Q: What does DFT-PBEsol give for Sc6ZnBi2 (P-62m, No. 189)?
A: The C33 is 100.3 GPa, the C44 is 51.35 GPa, the Poisson's ratio νH in the Hill approximation is 0.247, the longitudinal sound velocity vl (polycrystalline) is 4.614 km s⁻¹, the vt (polycrystal) is 2.674 km s⁻¹ and the Debye temperature (elastic) is 311.9 K.

Q: What does DFT-HSE06 give for Nb4Rh (R-3m, No. 166)?
A: The DOS within ~0.2 eV of EF is 0.580 states/eV per atom.

Task: estimate the WC result for MgZrRhZn (F-43m, No. 216) (remark: doubtful: it includes the strain energy of another functional's geometry).
Answer: ΔEf -0.5 eV/atom

Q: What does DFT-r2SCAN give for the neutral Au vacancy (V_Au) in Sr2AuBi (P4/mmm, No. 123) (cell size N_atoms = 32)?
A: The DOS within ~0.4 eV of EF is 0.299 states/eV per atom.

Q: What does DFT-r2SCAN give for a (010) slab of Sc3Cu (Immm, No. 71) (thickness t = 4.8 Å)?
A: The DOS within ~0.2 eV of EF is 2.011 states/eV per atom.

Q: What does DFT (LDA) give for ScNiCuSn (F-43m, No. 216)?
A: The DOS within ~0.4 eV of EF is 0.429 states/eV per atom.

Q: What does DFT-r2SCAN give for Nb2Pd2Pt (Cmcm, No. 63)?
A: The volume per atom is 16 Å^3/atom.

Q: What does M11 give for neutral Cu in an interstitial position (Cu_i) in Sn2Si5CGe6 (P1, No. 1) (cell size N_atoms = 28)?
A: The computed largest gap near EF is 0.426 eV and the computed occupied-unoccupied gap is 0.000 eV.

Task: estimate the DFT-r2SCAN result for a (010) slab of Cs2PdS2 (Immm, No. 71) (thickness t = 11.0 Å).
Answer: electron affinity χ 3.2 eV

Task: estimate the DFT-HSE06 result for ordered Cd0.6Zn0.4S0.8Te0.2 (Imm2, No. 44).
Answer: computed largest gap near EF 1.265 eV and computed occupied-unoccupied gap 1.265 eV

Q: What does PET-OMat-S (machine-learned potential) give for a neutral Pt-on-Rh antisite in YScRhPt (P4mm) (32-atom cell, from the pure elements)?
A: The E_form is -0.6 eV.

Q: What does DFT-HSE06 give for CaMnIrO4 (P2/m, No. 10) (remark: doubtful)?
A: The computed bandgap is 1.2 eV.